{"compound": "Ba2Te2Se3S", "space_group": "Amm2", "method": "LDA", "remark": "doubtful: it includes the strain energy of another functional's geometry", "mixing energy relative to BaTeSe2 and BaTeS2 in the P4mm structure [meV/atom]": 6.861}